First-principles data

According to DFT (r2SCAN), orthorhombic YPtAg (Cmcm) has an enthalpy of formation of -0.89 eV atom⁻¹.
According to AM05, tetragonal CaZrCu$_2$ (P4/mmm) has an enthalpy of formation of -0.05 eV atom⁻¹.
According to DFT (LDA), D019 MoIr$_3$ has an enthalpy of formation of -0.37 eV atom⁻¹.
At the DFT (LDA) level, tetragonal Ir$_2$CoNiCu$_2$Al$_6$ (I4mm) (remark: doubtful: it includes the strain energy of another functional's geometry) shows an enthalpy of formation of -0.64 eV atom⁻¹.